Compound; Theory; Remark; Activation energy for diffusion (including any defect formation energy) [eV]
diffusion of aluminum atoms through the body-centred cubic molybdenum lattice; PBEsol; the same calculation in r2SCAN missed its lab check; 4.27
N diffusion in the Ir bulk; PBEsol; the same calculation in r2SCAN missed its lab check; 2.10